Calculated properties

We ran DFT (r2SCAN) on stannite Cu2HgSiTe4 [I-42m] and found that its shear modulus is 24 GPa and its Young's modulus is 63 GPa. We ran DFT (r2SCAN) on matsubaraite (Sr4Ti5Si4O22) [C2/m] and found that its shear modulus is 64 GPa and its Young's modulus is 168 GPa. We ran r²SCAN+rVV10 on rubidium tetrafluoroaluminate (RbAlF4) [P4/mbm] and found that its shear modulus is 39 GPa and its Young's modulus is 96 GPa. We ran r²SCAN+rVV10 on ZnGeTeO6 [P42nm] and found that its shear modulus is 104 GPa and its Young's modulus is 267 GPa. We ran r²SCAN+rVV10 on Ba3As4 [Fdd2] and found that its shear modulus is 20 GPa and its Young's modulus is 50 GPa. We ran DFT (r2SCAN) on VIr3 [Pm-3m] and found that its shear modulus is 234 GPa and its Young's modulus is 574 GPa. We ran DFT (r2SCAN) on Cd31CrO16Te16 [C2] and found that its shear modulus is 15 GPa and its Young's modulus is 41 GPa. When Y6MnBi2 intermetallic [P-62m] is calculated with r²SCAN+rVV10, the shear modulus is 36 GPa and the Young's modulus is 88 GPa. When Ti16Si31P [C2] is calculated with DFT (r2SCAN), the shear modulus is 124 GPa and the Young's modulus is 291 GPa. We ran DFT (r2SCAN) on TiNi2Cu [Pmmn] and found that its shear modulus is 72 GPa and its Young's modulus is 192 GPa. We ran DFT (r2SCAN) on Zn7Rh(O2)8 [P-1] and found that its shear modulus is 68 GPa and its Young's modulus is 178 GPa. When Sc4As3Te [Cmmm] is calculated with DFT (PBEsol), the shear modulus is 56 GPa and the Young's modulus is 138 GPa.